Task: estimate the HSE06 result for a Ga vacancy near the HfO<sub>2</sub>/GaAs(110) interface (distance 5.0 Å into GaAs from interface 2, (110) lower face of GaAs meeting HfO<sub>2</sub>, site coordinated by 4 As) (remark: one site in one model; a metastable level; the defect moves or rebonds away from this site; this method missed its lab check).
Answer: thermodynamic transition level ε(+1/0) relative to the valence band maximum of amorphous HfO<sub>2</sub> 3.98 eV and (+1/0) charge transition level below the CBM of amorphous HfO<sub>2</sub> 1.57 eV